First-principles data

| compound | system | method | remark | result |
|---|---|---|---|---|
| N vacancy close to the Si₃N₄/Al₀.₂₅Ga₀.₇₅N interface for the two polar orientations of Al₀.₂₅Ga₀.₇₅N | 3.4 Å into the amorphous Si3N4 from interface 1, the metal face, (0001), of Al0.25Ga0.75N against Si3N4, at a site bonded to 3 Si | TASK | one site in one model; includes a wider rearrangement of the stack; the same calculation in HSE06 missed its lab check | effective electron correlation energy, U_eff, of the defect in charge state 0 0.03 eV |
| an interstitial O2 molecule in amorphous InGaZnO4 of low density (4.75 g/cm³) | at a site beside a void where it rests at charge 0 as a triplet O2 molecule, with O bonded to no metal, and O bonded to no metal | HSE06 hybrid DFT | a learned potential made the glass; not checked against measurements, and a related check on crystals missed; one site in one model | effective two-electron correlation energy (U_eff) 0.19 eV |
| O vacancy in the vicinity of the a-InGa₃Zn₂O₈/a-Al₂O₃ interface | d = 1.2 Å from interface 1 into a-Al₂O₃, first shell 2 Al / 1 Ga | r2SCAN meta-GGA | one site in one model; a nearby site is lower; a lower state of another sort isn't counted; includes a wider rearrangement of the stack; not converged with the cell's size; a lower structure may be missing; the same calculation in HSE06 missed its lab check | effective electron correlation energy, U_eff, of the defect in charge state +1 -0.73 eV |
| substitutional nitrogen impurity (N_O) in amorphous In-Ga-Zn-O of composition In:Ga:Zn = 1:4:1 | at an O site with original Ga–O bond lengths of 1.83, 1.92 and 2.15 Å | DD-PBE0 | a learned potential made the glass; not checked against measurements, and a related check on crystals missed; a single hole may be bound too weakly; one site in one model; includes a lasting rearrangement of the glass | effective two-electron correlation energy (U_eff) -0.38 eV |
| interstitial H near the interface between nitrided SiO₂ and the polar faces of 4H-SiC | 2.1 Å into the 4H-SiC from interface 2, the C face, (000-1), of 4H-SiC against nitrided SiO2, bonded to 1 C at charge +1, bonded to 1 C at charge -1 | HSE06 hybrid DFT | one site in one model; this method missed its lab check | effective electron correlation energy, U_eff, of the defect in charge state 0 0.27 eV |
| amorphous indium gallium oxide (2:1 In:Ga) with one O replaced by N | O site, originally CN = 3 with r(O–Ga) = 1.85, 1.87 Å and r(O–In) = 2.30 Å | HISS | a learned potential made the glass; not checked against measurements, and a related check on crystals missed; a single hole may be bound too weakly; one site in one model; may include the glass's own relaxation | effective two-electron correlation energy (U_eff) 1.05 eV |
| substitutional nitrogen impurity (N_O) in amorphous In-Ga-Zn-O of composition In:Ga:Zn = 1:3:2 | at an O site with original Ga–O bond lengths of 1.85, 1.87 and 1.89 Å | r2SCAN meta-GGA | a learned potential made the glass; not checked against measurements, and a related check on crystals missed; a single hole may be bound too weakly; one site in one model | effective two-electron correlation energy (U_eff) 0.30 eV |
| O vacancy near the interfaces of HfO₂ over SiO₂ on Si(110) | 1.0 Å into the amorphous SiO2 from interface 2, the first interface of SiO2 with HfO2, at a site bonded to 2 Hf + 1 Si | HSE06 hybrid DFT | one site in one model; includes a wider rearrangement of the stack; this method missed its lab check | effective electron correlation energy, U_eff, of the defect in charge state +1 -0.68 eV |
| self-trapped holes (a peroxide at charge +2) in amorphous In-Zn oxide (In:Zn = 5:1) | on atoms within a few Å of an O site at the top of the valence band, originally bonded to Zn at 1.97 Å, Zn at 1.98 Å, In at 2.18 Å, Zn at 2.19 Å, In at 2.61 Å | HSE06 hybrid DFT | a learned potential made the glass; not checked against measurements, and a related check on crystals missed; a single hole may be bound too weakly; one site in one model | effective two-electron correlation energy (U_eff) -0.91 eV |
| O interstitial in amorphous In-Ga-Zn-O (In:Ga:Zn = 4:2:3) | where at net charge 0 the defect is a peroxide dumbbell, its two O ends bound to In at 2.11/2.29 Å and 2.17/2.21 Å respectively | DD-PBE0 | a learned potential made the glass; not checked against measurements, and a related check on crystals missed; a single hole may be bound too weakly; one site in one model | effective two-electron correlation energy (U_eff) -0.50 eV |
| peroxide center from intrinsic hole trapping in amorphous Ga₂O₃ (q = +2) | in a few-Å radius around an O site at the VB edge, original nearest neighbors Ga 1.81 Å, Ga 1.90 Å, Ga 1.94 Å | DD-PBE0 | a learned potential made the glass; not checked against measurements, and a related check on crystals missed; a single hole may be bound too weakly; one site in one model; includes a lasting rearrangement of the glass | effective two-electron correlation energy (U_eff) -0.22 eV |
| substitutional nitrogen impurity (N_O) in amorphous In-Ga-Zn-O of composition In:Ga:Zn = 4:1:1 | at an O site with original In–O bond lengths of 2.07, 2.10 and 2.23 Å | HSE06 hybrid DFT | a learned potential made the glass; not checked against measurements, and a related check on crystals missed; a single hole may be bound too weakly; one site in one model | effective two-electron correlation energy (U_eff) -0.54 eV |
| oxygen vacancy (V_O) in the vicinity of the Al₂O₃/Ge(001) interface | 3.4 Å into amorphous Al₂O₃ from interface 2, the lower (001) face of Ge against Al₂O₃, site bonded to 3 Al | HSE06 hybrid DFT | one site in one model; a nearby site is lower; a lower state of another sort isn't counted; includes a wider rearrangement of the stack; not converged with the cell's size; a lower structure may be missing; this method missed its lab check | effective electron correlation energy, U_eff, of the defect in charge state +1 -0.35 eV |
| N on O's site in amorphous In-Zn oxide (In:Zn = 1:3) | at an O site originally bonded to Zn at 1.93 Å, Zn at 2.02 Å, Zn at 2.03 Å, In at 2.11 Å | HSE06 hybrid DFT | a learned potential made the glass; not checked against measurements, and a related check on crystals missed; a single hole may be bound too weakly; one site in one model | effective two-electron correlation energy (U_eff) -0.14 eV |
| amorphous gallium zinc oxide (1:5 Ga:Zn) with one O replaced by N | O site originally coordinated by four Zn atoms at 1.82, 2.05, 2.12 and 2.18 Å | r2SCAN meta-GGA | a learned potential made the glass; not checked against measurements, and a related check on crystals missed; a single hole may be bound too weakly; one site in one model; the holes would rather be in the valence band | effective two-electron correlation energy (U_eff) 0.74 eV |
| H interstitial near the o-Hf₀.₅Zr₀.₅O₂(100)/a-SiO₂ interface | 4.0 Å into the orthorhombic Hf0.5Zr0.5O2 from interface 2, bonded to 1 O at charge +1, bonded to 2 Hf + 1 Zr at charge -1 | HSE06 hybrid DFT | one site in one model; the H stays a proton, with its electrons on the stack's own atoms; this method missed its lab check | effective electron correlation energy, U_eff, of the defect in charge state 0 -2.01 eV |
| interstitial molecular O₂ in amorphous indium zinc oxide (In:Zn = 1:1) | averaged over sites lining the voids | r2SCAN meta-GGA | a learned potential made the glass; not checked against measurements, and a related check on crystals missed; the sites that gave a value needn't be typical | effective two-electron correlation energy (U_eff) 0.24 eV |
| a Ga vacancy near the interface of Al2O3 on GaN(0001) | 4.2 Å into the GaN from interface 2, the N face, (000-1), of GaN against Al2O3, at a site bonded to 4 N | TASK | one site in one model; the defect moves or rebonds away from this site; includes a wider rearrangement of the stack; not converged with the cell's size; an unsure charge correction; the same calculation in HSE06 missed its lab check | effective electron correlation energy, U_eff, of the defect in charge state +3 1.20 eV |
| substitutional nitrogen impurity (N_O) in amorphous In-Ga-Zn-O of composition In:Ga:Zn = 3:1:2 | at an O site with original In–O bond lengths of 2.08, 2.09 and 2.12 Å | HISS | a learned potential made the glass; not checked against measurements, and a related check on crystals missed; a single hole may be bound too weakly; one site in one model | effective two-electron correlation energy (U_eff) 1.22 eV |
| H interstitial at the SiO₂/Si₀.₇₅Ge₀.₂₅(110) interface (Si₀.₇₅Ge₀.₂₅ strained to Si) | 0.1 Å into the Si0.75Ge0.25 from interface 2, bonded to 1 O at charge +1, bonded to 1 Si at charge -1 | HISS | one site in one model; its depth differs with its charge; the same calculation in HSE06 missed its lab check | effective electron correlation energy, U_eff, of the defect in charge state 0 -0.63 eV |
| interstitial H near the Si₃N₄/Si(001) interface | Δz = 7.2 Å into Si from interface 1, 2 Si bonded in the +1 state, 1 Si in the -1 state | r2SCAN meta-GGA | one site in one model; the same calculation in HSE06 missed its lab check | effective electron correlation energy, U_eff, of the defect in charge state 0 -0.13 eV |
| an N vacancy near the interface of SiO2 on GaN(1-100) | 1.8 Å into the GaN from interface 2, at a site bonded to 4 Ga | HISS | one site in one model; the defect moves or rebonds away from this site; a charge may be bound only by the small cell; the same calculation in HSE06 missed its lab check | effective electron correlation energy, U_eff, of the defect in charge state +2 1.07 eV; effective electron correlation energy, U_eff, of the defect in charge state +1 3.97 eV |
| self-trapped holes (a peroxide at charge +2) in amorphous In-Ga-Zn oxide (In:Ga:Zn = 2:1:3) | on atoms within a few Å of an O site at the top of the valence band, originally bonded to Zn at 1.88 Å, Zn at 1.91 Å, Zn at 1.93 Å, Zn at 1.99 Å | HSE06 (relaxed in HSE06) | a learned potential made the glass; not checked against measurements, and a related check on crystals missed; one site in one model | effective two-electron correlation energy (U_eff) -0.49 eV |
| amorphous gallium zinc oxide (1:1 Ga:Zn) with one O replaced by N | O site, originally CN = 3 with r(O–Ga) = 1.84, 1.89 Å and r(O–Zn) = 1.91 Å | HSE06 (relaxed in HSE06) | a learned potential made the glass; not checked against measurements, and a related check on crystals missed; one site in one model | effective two-electron correlation energy (U_eff) 0.39 eV |
| an O vacancy near the interface of amorphous ZrO2 on amorphous Al2O3 | 5.4 Å into the amorphous ZrO2 from interface 1, at a site bonded to 3 Zr | TASK | one site in one model; a lower structure may be missing; the same calculation in HSE06 missed its lab check | effective electron correlation energy, U_eff, of the defect in charge state +1 -0.02 eV |
| O interstitial near the amorphous Al₂O₃/amorphous InGaZnO₄ interface | 3.9 Å into the amorphous InGaZnO4 from interface 1, bonded to 1 Ga + 2 O at charge +2, bonded to 1 Ga + 2 In at charge -2 | HISS | one site in one model; its depth differs with its charge; the same calculation in HSE06 missed its lab check | effective electron correlation energy, U_eff, of the defect in charge state +1 0.63 eV; effective electron correlation energy, U_eff, of the defect in charge state 0 0.40 eV |
| oxygen vacancy (V_O) in the vicinity of the GeO₂/Ge(001) interface | a-GeO₂ side, 2.5 Å from interface 2, site with 2 Ge nearest neighbors | r2SCAN meta-GGA | one site in one model; not converged with the cell's size; the same calculation in HSE06 missed its lab check | effective electron correlation energy, U_eff, of the defect in charge state +1 0.22 eV; effective electron correlation energy, U_eff, of the defect in charge state 0 1.76 eV |
| O interstitial in amorphous In-Ga-Zn-O (In:Ga:Zn = 1:1:2) | site forming a peroxide in charge state 0, one O bonded to Ga (1.96 Å) and Zn (2.06 Å), the other to Ga (1.88 Å) and Zn (1.93 Å) | HISS | a learned potential made the glass; not checked against measurements, and a related check on crystals missed; a single hole may be bound too weakly; one site in one model | effective two-electron correlation energy (U_eff) -0.90 eV |
| substitutional nitrogen impurity (N_O) in amorphous In-Ga-Zn-O of composition In:Ga:Zn = 3:1:1 | on O site, pre-defect bond distances to Zn/In/In = 1.91/2.02/2.03 Å | HSE06 (relaxed in HSE06) | a learned potential made the glass; not checked against measurements, and a related check on crystals missed; one site in one model | effective two-electron correlation energy (U_eff) -0.19 eV |
| a Si dangling bond (backed by three O) near the interface of SiO2 on Si(111) | 4.8 Å into the amorphous SiO2 from interface 2 | TASK | one site in one model; the same calculation in HSE06 missed its lab check | effective electron correlation energy, U_eff, of the defect in charge state 0 2.33 eV |
| a-In-Zn-O (In:Zn = 2:1) containing an O_i defect | at a site where it rests at charge 0 as a peroxide ion, with O bonded to In at 2.26 Å, In at 2.31 Å, In at 2.34 Å, and O bonded to In at 2.22 Å, In at 2.33 Å, Zn at 2.47 Å | DD-PBE0 | a learned potential made the glass; not checked against measurements, and a related check on crystals missed; a single hole may be bound too weakly; one site in one model | effective two-electron correlation energy (U_eff) -0.82 eV |
| a-In-Ga-O (In:Ga = 1:5) containing an O_i defect | at a site where it rests at charge 0 as a peroxide ion, with O bonded to Ga at 1.88 Å, Ga at 1.96 Å, and O bonded to Ga at 1.87 Å | r2SCAN meta-GGA | a learned potential made the glass; not checked against measurements, and a related check on crystals missed; a single hole may be bound too weakly; one site in one model | effective two-electron correlation energy (U_eff) -0.44 eV |